InPd$_2$ in No. 62 by DFT (r2SCAN) (remark: without LO-TO splitting) -> highest Γ-point phonon frequency 196 1/cm
Bi$_3$Ag$_3$GeS$_8$ in No. 166 by DFT (r2SCAN) (remark: without LO-TO splitting) -> highest Γ-point phonon frequency 280 1/cm